* InSb, vanadium replacing In: r2SCAN+rVV10 number of singly occupied orbitals in the 0 charge state 2, V site-projected magnetic moment inside the PAW augmentation sphere, defect charge 0 2.16 μB
* hafnon (HfSiO$_4$), Cu at an interstitial site: DFT (r2SCAN) (remark: the spin is unsure; a lower state may be missing) number of singly occupied orbitals in the +3 charge state 0.0, number of singly occupied orbitals in the +2 charge state 1, number of singly occupied orbitals in the +1 charge state 0.0, number of singly occupied orbitals in the -1 charge state 0.0, Cu site-projected magnetic moment inside the PAW augmentation sphere, defect charge +2 0.61 μB
* InAl$_3$P$_4$ in P-43m, cubic, Pd replacing In, chemically ordered alloy: DFT (r2SCAN) (remark: the spin is unsure) number of singly occupied orbitals in the +2 charge state 1, number of singly occupied orbitals in the -2 charge state 1, Pd site-projected magnetic moment inside the PAW augmentation sphere, defect charge +2 0.23 μB, Pd site-projected magnetic moment inside the PAW augmentation sphere, defect charge -2 0.37 μB
* alpha-AlF3 in R-3c, Sc on Al's site: DFT (r2SCAN) number of singly occupied orbitals in the 0 charge state 0.0, number of singly occupied orbitals in the -1 charge state 1, Sc site-projected magnetic moment inside the PAW augmentation sphere, defect charge -1 0.80 μB
* Ga$_7$AlAs$_8$ in F-43m, cubic, Ti at an interstitial site, chemically ordered alloy: DFT (r2SCAN) (remark: the spin is unsure; a lower state may be missing) number of singly occupied orbitals in the +2 charge state 2, number of singly occupied orbitals in the +1 charge state 3, Ti site-projected magnetic moment inside the PAW augmentation sphere, defect charge +2 1.41 μB, Ti site-projected magnetic moment inside the PAW augmentation sphere, defect charge +1 1.77 μB
* cubic Sc$_2$O$_3$, Rh replacing Sc, Wyckoff 8a site, 6-fold coordinated by O, mean neighbour distance 2.12 Å: DFT (r2SCAN) (remark: the spin is unsure) number of singly occupied orbitals in the +3 charge state 3, number of singly occupied orbitals in the +2 charge state 2, number of singly occupied orbitals in the +1 charge state 1, number of singly occupied orbitals in the 0 charge state 0.0, number of singly occupied orbitals in the -1 charge state 1, number of singly occupied orbitals in the -2 charge state 2
* zinc-blende BN, Ag at an interstitial site: DFT (r2SCAN) (remark: the spin is unsure; a lower state may be missing; the guest may have taken a host atom's site) number of singly occupied orbitals in the +1 charge state 0.0, number of singly occupied orbitals in the -1 charge state 0.0
* ceria (CeO$_2$), Ir replacing Ce: DFT (r2SCAN) (remark: the spin is unsure) number of singly occupied orbitals in the +6 charge state 3, number of singly occupied orbitals in the +5 charge state 0.0, number of singly occupied orbitals in the +3 charge state 2, number of singly occupied orbitals in the +1 charge state 0.0, number of singly occupied orbitals in the 0 charge state 1, number of singly occupied orbitals in the -1 charge state 0.0